Simulation summary

Compound  Symmetry  Case  Theory  Remark  Result
Ca2Co3Pb  R-3m  -  DFT-r2SCAN  -  density of states within about 0.4 eV of the Fermi level 0.583 states/eV per atom; spin polarisation near the Fermi level -47.76 %; largest spin moment on one atom 1.752 μB
Ni2MnFe  P4/mmm  m/n superlattice, m = 1, n = 1  r²SCAN-L  not the ground state  density of states within about 0.4 eV of the Fermi level 1.089 states/eV per atom; spin polarisation near the Fermi level 16.26 %; largest spin moment on one atom 2.785 μB
Mo3W3Si2  R-3  m/n superlattice, m = 2, n = 2  r²SCAN+D3(BJ)-ATM+SOC  -  density of states within about 0.4 eV of the Fermi level 0.431 states/eV per atom
Pb3SnO  Pm-3m  -  mTASK  -  density of states within about 0.4 eV of the Fermi level 0.235 states/eV per atom
Ti4Cu3Ni3  Cmme  m/n superlattice, m = 2, n = 2  DFT-r2SCAN  -  density of states within about 0.4 eV of the Fermi level 0.750 states/eV per atom
La2ZrTiGe2  P-4m2  -  DFT-r2SCAN  -  density of states within about 0.4 eV of the Fermi level 1.159 states/eV per atom
TaNb3Co4  I4mm  -  DFT-r2SCAN  -  density of states within about 0.4 eV of the Fermi level 1.147 states/eV per atom
HfIr  P4/mmm  -  DFT-PBEsol  -  density of states within about 0.4 eV of the Fermi level 0.712 states/eV per atom
BaAuGa  Pnma  -  DFT-HSE06  -  density of states within about 0.4 eV of the Fermi level 0.354 states/eV per atom
AlCo2  Fd-3m  -  DFT-HSE06  -  density of states within about 0.4 eV of the Fermi level 0.251 states/eV per atom; spin polarisation near the Fermi level 15.69 %; largest spin moment on one atom 1.826 μB
ZrTiGe2  Pmma  -  DFT-PBEsol  -  density of states within about 0.4 eV of the Fermi level 0.563 states/eV per atom
HfPdRuCu  P4/mmm  2 + 2 superlattice  DFT-PBEsol  -  density of states within about 0.4 eV of the Fermi level 0.489 states/eV per atom
Y3GaN  Pm-3m  -  MVS  -  density of states within about 0.4 eV of the Fermi level 0.363 states/eV per atom
Nd2InTl  P4/mmm  -  PBEsol+U  -  density of states within about 0.4 eV of the Fermi level 0.765 states/eV per atom; spin polarisation near the Fermi level 13.12 %; largest spin moment on one atom 3.877 μB
FeNi2W  P4/mmm  -  DFT-HSE06  -  density of states within about 0.4 eV of the Fermi level 0.477 states/eV per atom
La2CoNi  P-6m2  m/n superlattice, m = 4, n = 4  DFT-PBEsol  doubtful  density of states within about 0.4 eV of the Fermi level 0.906 states/eV per atom
Ta2Zn3Pt3  Pmc21  m/n superlattice, m = 2, n = 2  HISS  -  density of states within about 0.4 eV of the Fermi level 0.393 states/eV per atom
Sr2Ni4GaGe  Pmm2  1 + 1 superlattice  MS-B86bl  doubtful: the average over energy may be far from the value at the Fermi level itself, and can even change the other way  density of states within about 0.4 eV of the Fermi level 0.474 states/eV per atom
HfScRu  Pmma  m/n superlattice, m = 2, n = 2  TASK  -  density of states within about 0.4 eV of the Fermi level 0.648 states/eV per atom
Li2ReS3  R-3c  -  DFT (LDA)  -  density of states within about 0.4 eV of the Fermi level 0.487 states/eV per atom
BaScN3  Pm-3m  -  HISS  -  density of states within about 0.4 eV of the Fermi level 0.840 states/eV per atom
Y2Si3Ge3  C2/m  m/n superlattice, m = 2, n = 2  DFT-HSE06  -  density of states within about 0.4 eV of the Fermi level 0.295 states/eV per atom
Co3Pt  I4/mmm  -  DFT-HSE06  -  density of states within about 0.4 eV of the Fermi level 0.420 states/eV per atom; spin polarisation near the Fermi level -54.26 %; largest spin moment on one atom 2.170 μB
Y4AlGaSn4  Pmmm  1 + 1 superlattice  BLYP  -  density of states within about 0.4 eV of the Fermi level 0.512 states/eV per atom